BiPd₂Tb (Fm-3m, #225) by the learned potential PET-OMat, at its own relaxed structure and not DFT's → volume after relaxation with a machine learning potential 21.12 Å^3/atom, MLIP formation energy (MLIP-relaxed structures) -0.706 eV/atom, ML-potential decomposition energy (negative if stable, all structures relaxed with the same potential) 90 meV per atom
KBr2 (I4/mmm) by r2SCAN+rVV10 → formation energy per atom -1.28 eV/atom
Mg4B6O13 (I-43m) by r2SCAN → formation energy per atom -2.78 eV/atom
BePbSiO₄ (Cc, #9) by r2SCAN → D_calc 5.95 g/cm^3, formation energy ΔEcp relative to the most competing phases -10 meV per atom, E_coh 5.79 eV/atom